r2SCAN gives the (230) face of AlMg2N4Sb [Pmn2_1] a surface energy of 1.60 J/m2.
PBEsol gives the (011) face of α-PbO2-type GeO2 [Pbcn] a surface energy of 1.31 J/m2.
r2SCAN gives the (10-17) face of B4CNTi4 [R-3m] a surface energy of 2.62 J/m2.
r2SCAN+rVV10 predicts that the (20-5) face of GeHgRb2Te6Zn2 [C2/c] has a surface energy of 0.31 J/m2.
Experimentally, Al2MgO4 (spinel, Fd-3m) has a mean surface energy of 1.8 J/m² (surface enthalpy, derived indirectly, oxide melt solution calorimetry). r2SCAN predicts that the (10-11) face of Al2MgO4 [R-3] has a surface energy of 1.57 J/m2.
r2SCAN predicts that the (131) face of CoN2P [Fdd2] (remark: may be polar) has a surface energy of 0.92 J/m2.
r2SCAN gives the (10-13) face of B4HfLu [P6/mmm] a surface energy of 2.96 J/m2.
r2SCAN+rVV10 predicts that the (210) face of Cd3MgTe4 [P-43m] has a surface energy of 0.46 J/m2.
r2SCAN+rVV10 gives the (01-12) face of Cu3GeIn6Te13Tl [R3] (remark: may be polar) a surface energy of 0.44 J/m2.
r2SCAN predicts that the (010) face of B3BeRuTcY2 [Pc] has a surface energy of 2.20 J/m2.
r2SCAN gives the (211) face of LaO6Sc2Tm [Pmc2_1] a surface energy of 1.32 J/m2.
r2SCAN gives the (110) face of BeMgS2 [Pna2_1] a surface energy of 0.55 J/m2.